DFT results

compound; space group; case; theory; theoretical energy band gap [eV]
AuCoO2; R-3m; -; HSE; 1.40
Ca3ZnO4; Cmmm; -2.4% [001] uniaxial strain; r²SCAN; 3.60